| Crystal | System | Theory | Remark | Result |
|---|---|---|---|---|
| transition state of the gas-phase reaction HfCpCl3 + Si(OH)(CH3)(OSiH3)2 → Hf(OSi(CH3)(OSiH3)2)Cl3 + CpH | singlet path; second reactant: a molecular model of a silanol beside a methyl; surface modeled: a low-k organosilicate | ωB97X-D3(BJ) | another of the model's groups binds in the highest saddle, which may lie too low | Hf-C distance (breaking bond) 2.53 angstrom; Mayer bond index of the breaking Hf···C bond 0.75; H-O distance (breaking bond) 1.25 angstrom; Mayer bond index of the breaking H···O bond 0.35; Hf···O separation in the nascent bond 2.08 angstrom; Mayer bond order of the incipient Hf···O bond 0.68 |
| O-covered Ir(111) (0.25 ML, fcc sites, 2×2) | C atom (in C6H15O3Si; bonded to 3 H and C; 5.3 Å above the adsorbate-free surface's top heavy atom; one of 2 alike) of reacted Si(OEt)4 (split into C6H15O3Si (on Ir and O) and C2H5O (on Ir)), surface coverage 0.98 nm⁻² | r2SCAN ΔSCF on r2SCAN+rVV10 geometries | not checked against measurements; other products may be lower; the hole is probably overscreened in this small cell; a charge-transfer final state, so the main line may lie higher | core-level C 1s binding-energy shift (relative to C bonded to 3 H and C in gaseous Si(OEt)4, after adding the adsorbate-free surface's work function) 0.67 eV; final-state (screening) part of the C 1s shift (relative to C bonded to 3 H and C in gaseous Si(OEt)4, after adding the adsorbate-free surface's work function) -0.61 eV |
| iPrCpH adsorbed on bare Cu(111) | adsorbed as the whole molecule, 1.14 per square nanometre | rev-vdW-DF2 | the same calculation in r2SCAN+rVV10 missed its lab check | adsorption energy, negative when adsorption is favourable -0.86 eV |
| In-Ga-Zn oxide (amorphous, 3:1:1 metal atomic ratio) | O atom (bonded to 3 In; 2.98 Å from the defect) at interstitial H (charge -1; as a hydroxyl; nearest metals In at 2.6 Å, In at 2.6 Å, In at 3.2 Å, Ga at 3.3 Å and Zn at 3.7 Å) | HSE06 on r2SCAN geometries | such values missed their lab check; a learned potential made the glass; metals trap two of the electrons, and in HSE06 such forms are almost never as stable as charge +1 | ¹⁷O quadrupolar coupling constant C_Q 5.42 MHz |
| OH- and H-passivated Si(100)-(2×1) with one of each on every dimer and the OH groups lined up on a single side of the row | bis(ethylcyclopentadienyl)ruthenium adsorbed on a full inhibitor layer of (dimethylamino)trimethylsilane (bound by SiMe3(NMe2) + H* → SiC3H9* + C2H7N; 3.4 per nm²), lateral cell area: 1.18 nm² | r2SCAN+rVV10 | crowded by its periodic images | smallest separation between an C atom of the molecule and an H atom of an inhibitor 2.66 angstrom; elevation of the precursor's Ru above the highest non-hydrogen atom of the undisturbed layer 2.9 angstrom |
| gas-phase reaction SiF2(CH3)2 → SiF2CH2 + CH4 | - | r2SCAN+rVV10//PBE0-D3(BJ) | not checked against measurements | Δ_rH(298 K) 286.1 kJ/mol |
| bare CoSi2(111), ending in a Si-Co-Si trilayer | F atom (bonded to Si of the surface) of reacted WF6 (split into F5W (on Co and Si) and F (on Si)), coverage 0.91 per nm² | r2SCAN on r2SCAN+rVV10 geometries | other products may be lower | Bader charge on F in the ground state -0.85 e; Bader charge of F with the core hole (hole charge included) -0.09 e; core-hole-induced increase in the adsorbate's Bader electron count (overestimates CT) 0.37 |
| glassy InGaZnO4 | Zn atom (bonded to 5 O at 1.97 to 2.20 Å) (the lower in coupling of 2 such), defect-free quenched configuration #7 | HSE06 on r2SCAN geometries | such values missed their lab check; a learned potential made the glass | ⁶⁷Zn quadrupolar coupling constant C_Q 11.4 MHz |
| Zn(ads) on Co(0001) | - | optB88-vdW//rev-vdW-DF2 | the same calculation in rev-vdW-DF2 missed its lab check | surface binding energy of the adsorbate, E_b (negative if bound) -1.36 eV; formation energy with solid elemental Zn as reference -0.30 eV |
| interstitial H near the interface of a-SiO2 on a-InGaZnO4 (interface model 2) | within amorphous SiO2, 0.4 Å off interface 2, attached to 1 O in charge state q = +1, to 1 Zn in charge state q = -1 | HISS | one site in one model; the H stays a proton, with its electrons on the stack's own atoms; its depth differs with its charge; the same calculation in HSE06 missed its lab check | Hubbard U of the defect level, U_eff, with q = 0 as the middle charge state -2.99 eV |
| beta-Si3N4 (0001) with 6.0 OH and 6.0 NH groups per nm² | inhibitor layer of (dimethylamino)trimethylsilane (bound by SiMe3(NMe2) + H* → SiC3H9* + C2H7N), lateral cell area: 1.50 nm² | optB88-vdW//r2SCAN+rVV10 | r2SCAN+rVV10 missed its lab check on layers' densities and losses; the slab has a lower form | differential reaction energy per molecule between coverages of 0 and 0.7 nm⁻² -1.08 eV; differential reaction energy per molecule between coverages of 0.7 and 1.3 nm⁻² -1.15 eV; differential reaction energy per molecule between coverages of 1.3 and 2 nm⁻² -1.19 eV; differential reaction energy per molecule between coverages of 2 and 2.7 nm⁻² -0.12 eV |
| XeF2 adsorbed on fluorinated β-Ga2O3(010), with 2.9 terminal F and 8.7 bridging F per nm² | coverage 0.73 per nm², intact | r2SCAN+rVV10 | the surface is metastable, as it has a lower form | adsorbate net charge from Bader analysis 0.10 e; adsorbate-induced shift of the vacuum level -0.61 eV |
| monoclinic zirconia | point defect Re_Zr, μ_tot(q = +2) = 1 μB, μ_tot(q = +1) = 2 μB | r2SCAN | such energies were too low in their lab check | vertical luminescence energy for conduction-band electron capture, initial defect charge +2 1.79 eV; vertical optical transition energy for electron ionization at q = +1 3.54 eV |
| m-hafnium oxide | nearest-neighbor N_O–N_O pair, charge +2, spin 1, on the O site with 3 Hf at a mean 2.08 Å and the O site with 3 Hf at a mean 2.08 Å, about C1 symmetry, nucleus: Hf with 6 O at 2.03 to 2.27 Å and 1 N at 2.33 Å, 3.11 Å from the atom with the most spin, mean of 2 alike | r2SCAN on HSE06 geometries | - | Voronoi atomic spin population ρ 0.039 electrons |
| gaseous Ir(PF3)4⁻ | singlet, anion of: tetrakis(trifluorophosphine)iridium | ωB97X-D3(BJ) | - | central atom–ligand distance d(Ir–P) 2.166 angstrom; smallest P–Ir–P bond angle 109 °; largest P–Ir–P bond angle 110 ° |
| amorphous TiO2 with 4.1×10¹⁴ OH/cm² | reaction C2H5O* → C2H4 + O* + H* at a full inhibitor layer of ethanol (bound by EtOH + OH* → C2H5O* + H2O; 4.1 per nm²), lateral cell area: 1.46 nm² | transition-state theory on ωB97M-V//r2SCAN+rVV10 | r2SCAN+rVV10 missed its lab check on layers' densities and losses; one patch of a glass that a learned potential made; the loss may only thin the layer | log₁₀ of the net reaction rate per surface site (s⁻¹) at 150 °C, side reactions ignored -7.0; log₁₀ of the net reaction rate per surface site (s⁻¹) at 250 °C, side reactions ignored -3.3; log₁₀ of the net reaction rate per surface site (s⁻¹) at 350 °C, side reactions ignored -0.8; log₁₀ of the net reaction rate per surface site (s⁻¹) at 450 °C, side reactions ignored 1.0 |